DFT results

single interstitial Ir atom in a-ZrSiO4, q = 0, average of the lowest-energy sites of the cells; r²SCAN (remark: a learned potential made the glass); Bader charge of Ir 0.19 e; total magnetic moment 1 μ_B
Ir(111), with a quarter layer of O in fcc hollows (2×2), surface Ir atom (bonded to 9 Ir, and to Br of the adsorbate; 1.2 Å below the adsorbate-free surface's top heavy atom; one of 5 alike) beside reacted TiBr4 (split into Br3Ti (on Ir and O) and Br (on Ir)), coverage 0.98 per nm²; r2SCAN on r2SCAN+rVV10 geometries (remark: other products may be lower); ground-state Bader charge of Ir 0.04 e; final-state Bader charge of Ir, including the core-hole charge -0.13 e; CLS_max − CLS_min for Ir 4f7/2 over like atoms (initial state) 0.19 eV
α-cristobalite SiO2(101) with 4.9 single silanols per nm², Ir atom (in a molecule with no bond to the surface; bonded to 9 C) of intact adsorbed (1,3-cyclohexadiene)(methylcyclopentadienyl)iridium, coverage 0.61 per nm²; r2SCAN on r2SCAN+rVV10 geometries; ground-state Bader charge of Ir 0.45 e; final-state Bader charge of Ir, including the core-hole charge 0.39 e; adsorbate Bader electron gain in the core-hole state (overstates charge transfer) 0.06
an extra Ir atom in amorphous SiO2 of low density, charge 0, mean over cells; r²SCAN (remark: the glass is a bond-switching model); Bader charge of Ir at the highest-energy point of the migration path -0.07 e; total magnetization at the diffusion saddle point 1 μ_B; minimum Ir–neighbour separation at the saddle point of the migration path 2.12 Å; deformation energy of the glass at the diffusion transition state 2.12 eV
TiSi (Pnma), Ir migration by the vacancy mechanism, on Ti's site, paired with a vacancy of Ti, axes b < c < a; r²SCAN; net Bader charge of the Ir atom in the transition state -1.21 e; local magnetic moment on Ir in the transition state 0 μ_B; relaxation volume ΔV_rel at the transition state 0.9 Å³; closest Ir-Si contact in the saddle-point configuration 2.44 Å; closest Ir-Ti contact in the saddle-point configuration 3.00 Å
an extra Ir atom in porous organosilicate glass (SiCOH) with two methyl groups to three Si, charge +1, mean over cells' lowest sites; r²SCAN (remark: the glass is a bond-switching model); Bader charge of Ir 0.09 e; total magnetic moment 0.0 μ_B